Simulation summary

When Fe2Co2Ni [C2/m] (at 5 GPa) is calculated with PBE, the mean atomic volume is 11 Å³/atom.
We ran PBE on PdNiSi2 [Pmm2] (remark: doubtful) and found that its mean atomic volume is 13 Å³/atom.